| Formula | Space group | Method | R at λ = 450 nm [%] | R at λ = 550 nm [%] | R at λ = 633 nm [%] | R at λ = 650 nm [%] |
|---|---|---|---|---|---|---|
| BaAu2Zn9 | I41/amd, tetragonal | DFT-r2SCAN | 65 | 67 | 65 | 65 |
| Ti6CO3N2 | C2/m, monoclinic | DFT-r2SCAN | 62 | 67 | 68 | 69 |